Calculated properties

Calculations on Sn$_{2}$RhY$_{2}$ [C2/m] with DFT (r2SCAN) yield an electron occupation of the 4d subshell per yttrium atom of 2.0, a centre of gravity of the occupied Y 4d states with respect to the Fermi energy of -2.15 eV, an electron occupation of the 4d subshell per rhodium atom of 8.4, a centre of gravity of the occupied Rh 4d states with respect to the Fermi energy of -2.40 eV, an electron occupation of the 5s subshell per tin atom of 1.3 and a centre of gravity of the occupied Sn 5s states with respect to the Fermi energy of -7.83 eV.

Calculations on FeCuI$_{4}$ [I$\bar{4}$] with r²SCAN+U+rVV10 yield an electron occupation of the 3d subshell per copper atom of 9.8, a mean energy of the filled copper 3d states measured from the valence band edge of -1.18 eV, an electron occupation of the 3d subshell per iron atom of 6.1, a mean energy of the filled iron 3d states measured from the valence band edge of -5.72 eV, an electron occupation of the 5p subshell per iodine atom of 5.4 and a mean energy of the filled iodine 5p states measured from the valence band edge of -2.29 eV.

With DFT (r2SCAN), we obtain for InIr$_{2}$Ba$_{2}$ [Immm] an electron occupation of the 5p subshell per indium atom of 2.4 and a centre of gravity of the occupied In 5p states with respect to the Fermi energy of -2.45 eV.

With DFT (r2SCAN), we obtain for LiK$_{7}$Si$_{8}$ [Pa$\bar{3}$] an electron occupation of the 3p subshell per potassium atom of 6.0, a mean energy of the filled potassium 3p states measured from the valence band edge of -14.35 eV, an electron occupation of the 3p subshell per silicon atom of 3.1 and a mean energy of the filled silicon 3p states measured from the valence band edge of -1.53 eV.

With r²SCAN+rVV10, we obtain for C$_{10}$H$_{8}$CoN$_{8}$O$_{2}$ [P$\bar{1}$] an electron occupation of the 2p subshell per nitrogen atom of 3.2, a mean energy of the filled nitrogen 2p states measured from the valence band edge of -4.83 eV, an electron occupation of the 1s subshell per hydrogen atom of 0.6 and a mean energy of the filled hydrogen 1s states measured from the valence band edge of -6.21 eV.

Calculations on BaCu2S3 [Immm] with DFT (r2SCAN) yield an electron occupation of the 5p subshell per barium atom of 6.0, a centre of gravity of the occupied Ba 5p states with respect to the Fermi energy of -12.77 eV, an electron occupation of the 3d subshell per copper atom of 9.5, a centre of gravity of the occupied Cu 3d states with respect to the Fermi energy of -2.74 eV, an electron occupation of the 3p subshell per sulfur atom of 5.0 and a centre of gravity of the occupied S 3p states with respect to the Fermi energy of -3.06 eV.

With DFT (r2SCAN), we obtain for Zn$_{16}$MgLa$_{2}$ [R3m] an electron occupation of the 5d subshell per lanthanum atom of 3.4, a centre of gravity of the occupied La 5d states with respect to the Fermi energy of -2.02 eV, an electron occupation of the 4f subshell per lanthanum atom of 0.2, a centre of gravity of the occupied La 4f states with respect to the Fermi energy of -1.51 eV, an electron occupation of the 3d subshell per zinc atom of 10 and a centre of gravity of the occupied Zn 3d states with respect to the Fermi energy of -7.62 eV.

With r²SCAN+U, we obtain for Fe13O15 [P-1] an electron occupation of the 3d subshell per iron atom of 6.0, a mean energy of the filled iron 3d states measured from the valence band edge of -4.38 eV, an electron occupation of the 2p subshell per oxygen atom of 5.2 and a mean energy of the filled oxygen 2p states measured from the valence band edge of -4.13 eV.

With DFT (r2SCAN), we obtain for CoFeMnV [F$\bar{4}$3m] an electron occupation of the 3d subshell per vanadium atom of 3.9, a centre of gravity of the occupied V 3d states with respect to the Fermi energy of -2.29 eV, an electron occupation of the 3d subshell per manganese atom of 5.8, a centre of gravity of the occupied Mn 3d states with respect to the Fermi energy of -2.52 eV, an electron occupation of the 3d subshell per iron atom of 6.7 and a centre of gravity of the occupied Fe 3d states with respect to the Fermi energy of -3.24 eV.

With DFT (r2SCAN), we obtain for In$_{3}$PbNa$_{3}$O$_{8}$ [R$\bar{3}$m] an electron occupation of the 5p subshell per indium atom of 0.7, a mean energy of the filled indium 5p states measured from the valence band edge of -2.49 eV, an electron occupation of the 2p subshell per oxygen atom of 5.0 and a mean energy of the filled oxygen 2p states measured from the valence band edge of -1.54 eV.

Calculations on Ti2NbC2 [C2/c] with DFT (r2SCAN) yield an electron occupation of the 3d subshell per titanium atom of 2.8, a centre of gravity of the occupied Ti 3d states with respect to the Fermi energy of -2.39 eV, an electron occupation of the 4d subshell per niobium atom of 4.0, an electron occupation of the 2p subshell per carbon atom of 3.3 and a centre of gravity of the occupied C 2p states with respect to the Fermi energy of -3.72 eV.

With DFT (r2SCAN), we obtain for Rh$_{4}$VTi$_{5}$ [P4/mmm] an electron occupation of the 3d subshell per titanium atom of 2.8, a centre of gravity of the occupied Ti 3d states with respect to the Fermi energy of -2.47 eV, an electron occupation of the 3d subshell per vanadium atom of 4.0, a centre of gravity of the occupied V 3d states with respect to the Fermi energy of -1.39 eV, an electron occupation of the 4d subshell per rhodium atom of 8.3 and a centre of gravity of the occupied Rh 4d states with respect to the Fermi energy of -3.61 eV.

Calculations on La$_{10}$Se$_{19}$ [P4$_{2}$/n] with r²SCAN+rVV10 yield an electron occupation of the 5d subshell per lanthanum atom of 1.8, an electron occupation of the 4f subshell per lanthanum atom of 0.2, a mean energy of the filled lanthanum 4f states measured from the valence band edge of -1.63 eV, an electron occupation of the 4p subshell per selenium atom of 4.5 and a mean energy of the filled selenium 4p states measured from the valence band edge of -2.38 eV.

With DFT (r2SCAN), we obtain for Al$_{4}$Ag$_{3}$ [Imm2] an electron occupation of the 4d subshell per silver atom of 9.8, a centre of gravity of the occupied Ag 4d states with respect to the Fermi energy of -5.78 eV, an electron occupation of the 3p subshell per aluminum atom of 2.3 and a centre of gravity of the occupied Al 3p states with respect to the Fermi energy of -4.27 eV.

With r²SCAN+rVV10, we obtain for C11H17Cl3O4 [P21] an electron occupation of the 3p subshell per chlorine atom of 5.0 and a mean energy of the filled chlorine 3p states measured from the valence band edge of -2.75 eV.

Calculations on tetragonal CeFe2Ge2 [I4/mmm] with DFT (r2SCAN) yield an electron occupation of the 4s subshell per germanium atom of 1.3, a centre of gravity of the occupied Ge 4s states with respect to the Fermi energy of -9.05 eV, an electron occupation of the 4p subshell per germanium atom of 3.1 and a centre of gravity of the occupied Ge 4p states with respect to the Fermi energy of -3.02 eV.